First-principles data

- monoclinic ScIrO₄ (space group P2₁/c): DFT (r2SCAN) frequency-pressure slope of the highest phonon mode 6.2 cm-1/GPa, Grueneisen coefficient of the highest-lying vibrational mode 1.68, lowest mode Grüneisen parameter γ_i, excluding modes below 50 cm-1 -4.7, bulk modulus 192 GPa